formula; system; theory; remark; length of the new Ru-N bond in the product [Å]
AlN(0001) surface terminated by NH2 on three quarters of the top Al and by NH3 on the remaining quarter; reaction N-H* + Ru(acac)2(CO)2 → N-Ru(acac)(CO)2* + Hacac (Ru(acac)2(CO)2 = bis(acetylacetonato)dicarbonylruthenium), 1.00 nm² cell; r2SCAN+rVV10; the polar slab has an unscreened field; 2.18
NH2/NH-terminated amorphous Si3N4 (4.3 NH2/nm², 4.3 NH/nm²); reaction Ru(cymene)(chd) → Ru(cymene)* + chd (Ru(cymene)(chd) = (1,3-cyclohexadiene)(p-cymene)ruthenium), 1.16 nm² cell; r2SCAN+rVV10; "its edge-sharing tetrahedra may be unusually reactive; one patch of a glass that a learned potential made; the slab has a lower form"; 2.32